Crystal; Symmetry; System; Method; Remark; Result
CoBe8; I4/mmm; -; DFT-r2SCAN; the magnetic order is undecided; magnetization M 0.05 μB per atom
NdCu3Fe4O12; Im-3; gap: HSE06, wavelength: 589, thickness: 30; r2SCAN+U with independent particles and HSE06's gap, where absorption reaches 1 per μm; -; threshold energy hν for an absorption coefficient of 1 per micron 2.08 eV
indium telluride (InTe2); Cmcm, No. 63; -; r2SCAN+rVV10; -; magnetization M 0.00 μB per atom
AgV2O6; P-1; -; harmonic phonons in HSE06 (with PBEsol+U's Born charges); -; "first moment of the normalized HSE06 phonon DOS 398 cm-1; HSE06 zero-point energy 74.0 meV/atom; HSE06-calculated lowest vibrational frequency among modes that double the unit cell (negative for an unstable mode) 42 cm-1; upper limit of the phonon spectrum calculated with HSE06 1037 cm-1; HSE06 mean force constant of O 259 N/m; average O phonon frequency (HSE06) 441 cm-1"
rosiaite (lead metaantimonate); -; -; DFT-r2SCAN; -; "mass density 6.85 g cm⁻³; energy relative to the most stable decomposition products -82 meV/atom; cohesive energy per atom 4.32 eV atom⁻¹"
hafnium titanium indium nitride (HfTiInN); P-3m1, No. 164; temperature: 300, mass of: Hf, mass: 47.9; Boltzmann equation in r2SCAN, with Hf's mass set to 47.9; "without scattering by electrons; metallic, and in good metals electrons carry most of the heat; the lattice part leaves out scattering by electrons, so may be too high"; "r2SCAN Boltzmann-transport lattice thermal conductivity κ_lat at 300 K, averaged over x, y and z, with the mass of one element artificially changed 16.17 W/(m K); maximum directional κ_L at 300 K from the r2SCAN phonon Boltzmann transport equation with one element's mass modified 20.36 W/(m K); r2SCAN BTE phonon thermal conductivity κ_ph in the direction of poorest heat conduction at 300 K, with one element assigned a different mass 7.77 W/(m K); ratio of maximum to minimum directional lattice thermal conductivity at 300 K from the Boltzmann transport equation with r2SCAN and an altered atomic mass for one element 2.62; isotopically pure average lattice thermal conductivity at 300 K (r2SCAN, BTE, one element's mass changed) 16.41 W/(m K); lattice thermal conductivity along the a axis at 300 K from the Boltzmann transport equation in r2SCAN with the atomic mass of one element changed 20.36 W/(m K)"
Sc-Hf-Ru-Rh compound ScHfRuRh; F-43m, No. 216; spin-orbit: if heavy; the Boltzmann equation for a metal (on r2SCAN's electron-phonon coupling, with PBEsol's spin-orbit correction); -; "ρ_ph(300 K) 8.42 micro-ohm cm; phonon-limited resistivity at 300 K along the most conductive direction (r2SCAN, with any spin-orbit correction) 8.42 micro-ohm cm; resistivity anisotropy ρ_max/ρ_min (r2SCAN, with any spin-orbit correction) 1.00; r2SCAN electron mean free path at 300 K, including any spin-orbit correction 33.2 nm; r2SCAN Drude scattering time τ of electrons at 300 K, including any SOC correction 44.6 fs; r2SCAN resistivity of a square wire of width 8 nm at 300 K, including any spin-orbit correction 42.7 micro-ohm cm"
HfTe5 (hafnium pentatelluride); Cmcm, No. 63; -; Meep, on r2SCAN; -; "extinction ratio of the wire-grid polariser at a wavelength of 365 nm 22.6 dB; WGP transmittance at 365 nm 66 %"